{"formula": "YSc3In3N7", "sg": "Cm", "case": "neutral Y antisite on the Sc site (site 2 of 3), 42-atom cell", "xc": "r²SCAN", "average outward movement of the atoms coordinating the defect site [Å]": 0.075, "maximum host-atom displacement [Å]": 0.087}
{"formula": "PbSnS2", "sg": "R-3m", "case": "neutral S-on-Sn antisite, 32-atom cell", "xc": "r²SCAN", "average outward movement of the atoms coordinating the defect site [Å]": 0.345, "maximum host-atom displacement [Å]": 0.608}
{"formula": "Mg4CdTe5", "sg": "Cm", "case": "neutral Mg vacancy (site 3 of 4), 30-atom cell", "xc": "r²SCAN", "average outward movement of the atoms coordinating the defect site [Å]": -0.060, "maximum host-atom displacement [Å]": 0.102}
{"formula": "Sc4AuAg2In", "sg": "R-3m", "case": "neutral Au vacancy, 32-atom cell", "xc": "r²SCAN", "average outward movement of the atoms coordinating the defect site [Å]": -0.024, "maximum host-atom displacement [Å]": 0.139}
{"formula": "FePtCu2", "sg": "I-4m2", "case": "neutral vacancy on the Fe sublattice, 32-atom cell", "xc": "r²SCAN", "average outward movement of the atoms coordinating the defect site [Å]": -0.028, "maximum host-atom displacement [Å]": 0.057}
{"formula": "NiCr2Te4", "sg": "I41/amd", "case": "neutral Cr-on-Te antisite, 28-atom cell", "xc": "PBEsol", "average outward movement of the atoms coordinating the defect site [Å]": 0.143, "maximum host-atom displacement [Å]": 0.294}
{"formula": "ordered GaP0.75Sb0.25", "sg": "R3m", "case": "neutral vacancy on the P sublattice (site 2 of 3), 32-atom cell", "xc": "r²SCAN", "average outward movement of the atoms coordinating the defect site [Å]": -0.233, "maximum host-atom displacement [Å]": 0.680}
{"formula": "antifluorite Li2S", "sg": "Fm-3m", "case": "neutral vacancy on the S sublattice, 48-atom cell", "xc": "r²SCAN", "average outward movement of the atoms coordinating the defect site [Å]": -0.012, "maximum host-atom displacement [Å]": 0.013}
{"formula": "CaTcF6", "sg": "Fm-3m", "case": "neutral vacancy on the Tc sublattice, 32-atom cell", "xc": "r²SCAN", "average outward movement of the atoms coordinating the defect site [Å]": 0.203, "maximum host-atom displacement [Å]": 0.203}
{"formula": "Au3Cu7Ga4", "sg": "P-1", "case": "neutral vacancy on the Ga sublattice (next to 4 Au and 6 Cu), 28-atom cell", "xc": "r²SCAN", "average outward movement of the atoms coordinating the defect site [Å]": -0.173, "maximum host-atom displacement [Å]": 1.222}
{"formula": "MgLa3O", "sg": "Pm-3m", "case": "neutral O vacancy, 40-atom cell", "xc": "r²SCAN", "average outward movement of the atoms coordinating the defect site [Å]": 0.071, "maximum host-atom displacement [Å]": 0.071}
{"formula": "PbCd5S6", "sg": "Pm", "case": "neutral vacancy on the S sublattice (site 4 of 6), 24-atom cell", "xc": "r²SCAN", "average outward movement of the atoms coordinating the defect site [Å]": -0.193, "maximum host-atom displacement [Å]": 0.766}
{"formula": "Ba6Ni5O15", "sg": "R32", "case": "neutral Ni vacancy (site 2 of 3), 26-atom cell", "xc": "r²SCAN", "average outward movement of the atoms coordinating the defect site [Å]": 0.139, "maximum host-atom displacement [Å]": 1.668}
{"formula": "SrCaGaSi", "sg": "Amm2", "case": "neutral vacancy on the Sr sublattice, 28-atom cell", "xc": "r²SCAN", "average outward movement of the atoms coordinating the defect site [Å]": 0.014, "maximum host-atom displacement [Å]": 0.157}
{"formula": "Pd3Cu13", "sg": "Amm2", "case": "neutral Cu-on-Pd antisite (next to 11 Cu and 1 Pd), 32-atom cell", "xc": "r²SCAN", "average outward movement of the atoms coordinating the defect site [Å]": -0.037, "maximum host-atom displacement [Å]": 0.050}
{"formula": "RbNaMg2Bi2", "sg": "P4mm", "case": "neutral vacancy on the Na sublattice, 24-atom cell", "xc": "r²SCAN", "average outward movement of the atoms coordinating the defect site [Å]": -0.013, "maximum host-atom displacement [Å]": 0.077}
{"formula": "Y5Ru4Ga", "sg": "P4/mmm", "case": "neutral Y vacancy (14-fold site), 40-atom cell", "xc": "r²SCAN", "remark": "doubtful: a label or description may not fit the structure that was computed", "average outward movement of the atoms coordinating the defect site [Å]": -0.213}
{"formula": "SrCaPt8B2", "sg": "P-31m", "case": "neutral vacancy on the Pt sublattice (13-fold site), 36-atom cell", "xc": "r²SCAN", "average outward movement of the atoms coordinating the defect site [Å]": -0.019, "maximum host-atom displacement [Å]": 0.175}
{"formula": "ScPdGa", "sg": "P-6m2", "case": "neutral vacancy on the Sc sublattice, 36-atom cell", "xc": "r²SCAN", "average outward movement of the atoms coordinating the defect site [Å]": -0.041, "maximum host-atom displacement [Å]": 0.364}
{"formula": "Sr2AgAuO4", "sg": "C2/m", "case": "neutral Ag antisite on the Sr site, 24-atom cell", "xc": "r²SCAN", "average outward movement of the atoms coordinating the defect site [Å]": -0.010, "maximum host-atom displacement [Å]": 0.126}
{"formula": "ordered Sn0.125Ge0.75Si0.125", "sg": "Cm", "case": "neutral vacancy on the Ge sublattice (site 5 of 12), 32-atom cell", "xc": "r²SCAN", "average outward movement of the atoms coordinating the defect site [Å]": -0.233, "maximum host-atom displacement [Å]": 0.668}
{"formula": "Y5Ir4In", "sg": "P4/mmm", "case": "neutral vacancy on the Ir sublattice (13-fold site), 40-atom cell", "xc": "r²SCAN", "average outward movement of the atoms coordinating the defect site [Å]": 0.002, "maximum host-atom displacement [Å]": 0.091}
{"formula": "Ti6PdSn", "sg": "Pm-3", "case": "neutral Ti antisite on the Sn site, 32-atom cell", "xc": "r²SCAN", "average outward movement of the atoms coordinating the defect site [Å]": -0.047, "maximum host-atom displacement [Å]": 0.055}
{"formula": "Y2PdGa7", "sg": "P-4m2", "case": "neutral Ga antisite on the Y site, 30-atom cell", "xc": "r²SCAN", "average outward movement of the atoms coordinating the defect site [Å]": 0.003}